First-principles data

Compound; Case; Method; Remark; Result
the reaction cyclo[CH(SiH2)CHCHCHCH]* → (Cp)* + SiH2* on Si-terminated HfSi(210) (axes b < c < a); -; RPBE//rev-vdW-DF2; -; E_TS − E_IS, with the adsorbed reactant as initial state 0.02 eV
O_i near the a-HfO2/a-InGaZn4O7 interface; depth of 0.5 Å in amorphous InGaZn4O7 from interface 1, 2 O neighbor(s) in charge state +2, 2 Hf and 1 Zn neighbor(s) in charge state -2; hybrid DFT (HSE06); "one site in one model; the defect moves or rebonds away from this site"; "net spin magnetic moment in charge state -2 0.00 μ_B; distance from the O atom to its nearest bonded neighbor, Hf, in the -2 charge state 1.979 angstrom; IAO atomic charge of O for the defect in charge state -2 -0.87 e"
reaction NiCp(NO)* → Ni(cyclo[CCHCHCHCH])(NO)* + H* on Si-terminated NiSi2(111) precovered with 5.2 CH3 per nm²; 1.15 nm² of surface per periodic cell; harmonic transition-state theory on r2SCAN+rVV10//rev-vdW-DF2; "the same calculation in rev-vdW-DF2 missed its lab check on clean surfaces' barriers; may be too fast, as any rise to the separated fragments isn't counted"; "log10 of the forward rate constant in s⁻¹ at 200 °C -1.3; log10 of the forward rate constant in s⁻¹ at 300 °C 1.5; log10 of the forward rate constant in s⁻¹ at 400 °C 3.5; log10(s_r) at 300 °C, with s_r the reactive sticking coefficient without blocking by the layer -4.9"
(101)-oriented alpha-cristobalite SiO2 with a silanol number of 4.9 OH/nm2 (all single silanols); "reaction Mg-O-H* + SiMe3(NMe2) → Mg-O-SiMe3* + HNMe2 (next cycle's ligand exchange; following O-H* + MgCp2 → O-Mg(C5H5)* + CpH and then O-Mg(C5H5)* + H2O → O-Mg(OH)* + CpH; the grafted Mg is bonded to two O and one OH of the surface), calculated in a cell of 1.63 square nanometers"; r2SCAN+rVV10; "the reference surface relaxed to a lower form; the saddle covers only part of the step; the starting fragment isn't quite the equation's"; Δμ_z per cell at the TS relative to the surface before reaction (z along the outward normal) 0.07 e Å